Formula, Space group, Theory, Calculated smallest direct gap [eV]
LaLiSe2, "P-3m1, No. 164", evGW@r²SCAN, 3.619